| formula | space group | system | theory | remark | result |
|---|---|---|---|---|---|
| β-Si3N4(0001) with 6.0 NH2 and 6.0 NH per nm² | - | band of the bend of NH bonded to two Si (the highest in wavenumber of 4 such; one mode per cell) at the reacting site after the step N-HfCl3* + NH3 → N-HfCl2(NH2)* + HCl (earlier: HfCl4 binds at N-H and loses Cl as HCl), 1.5 nm² cell | PBEsol | such values missed their lab check in r2SCAN+rVV10; the product may have lower forms | harmonic wavenumber 1267 cm-1 |
| Si(100)-p(2×2) (clean, buckled dimers) | - | gain peak (mostly the antisymmetric deformation of CH3 bonded to N; the highest in wavenumber of 3 such) in the infrared difference spectrum (after less before, reacting groups only, field normal to the surface, 20 cm-1 line width) of the step Hf(NEtMe)4 → Hf(NEtMe)3* + NEtMe*, lateral cell size 1.2 nm² | r2SCAN+rVV10 | the product may have lower forms | harmonic wavenumber 1497 cm-1 |
| OH/H-terminated Ge(100)-(2×1) (one of each per dimer, all OH on the same side of the dimer row) | - | band of the antisymmetric C-H stretch of CH3 bonded to N (the lower in wavenumber of 2 such; 9 modes per cell) at the reacting site after the step O-H* + Hf(NMe2)4 → O-Hf(NMe2)3* + HNMe2, lateral cell size 1.3 nm² | rev-vdW-DF2 | the product may have lower forms | harmonic wavenumber (intensity-weighted mean) 2909 cm-1 |
| m-HfO2(-111) surface without adsorbates | - | gain peak (mostly the antisymmetric deformation of CH3 bonded to Si) in the infrared difference spectrum (after less before, reacting groups only, field normal to the surface, 20 cm-1 line width) of the step SiMe3(NMe2) → SiMe3* + NMe2*, lateral cell size 1.3 nm² | r2SCAN+rVV10 | such values missed their lab check in r2SCAN+rVV10; the product may have lower forms | harmonic wavenumber 1452 cm-1 |
| low-cristobalite SiO2(101) (single-silanol coverage: 4.9 nm⁻²) | - | band of the antisymmetric deformation of SiH3 bonded to O (2 modes per cell) at the reacting site after the step O-H* + SiH3(NiPr2) → O-SiH3* + HNiPr2, lateral cell size 1.6 nm² | PBEsol | such values missed their lab check in r2SCAN+rVV10; the product may have lower forms | harmonic wavenumber (intensity-weighted mean) 915 cm-1 |
| OH-terminated α-Al2O3(0001) with 15.3 bridging OH nm⁻² | - | band of the O-Si stretch of SiH2 bonded to Cl and O (one mode per cell) at the reacting site after the step O-H* + SiH2Cl2 → O-SiH2Cl* + HCl, lateral cell size 1.4 nm² | rev-vdW-DF2 | such values missed their lab check in r2SCAN+rVV10; the product may have lower forms | harmonic wavenumber 928 cm-1 |
| 4H-carborundum | P6_3mc | complex formed by a carbon self-interstitial and a boron-on-silicon substitution, 4H polytype, charge -1, Cs symmetry, local vibrational mode: the 3rd highest of 3, mostly of atoms other than the defect's C and B, in a phonon gap | HSE06 at r2SCAN's lattice | its lab check passed, but had no case like this | harmonic wavenumber 712 cm-1 |
| ZnO (zinc monoxide) | - | oxygen self-interstitial, charge 0, C1 but nearly Cs symmetry, local vibrational mode: the 2nd highest of 4, mostly of atoms other than the defect's O | HSE06 at r2SCAN's lattice | its lab check passed, but had no case like this; may lie within the host's longitudinal optical band | harmonic wavenumber 621 cm-1 |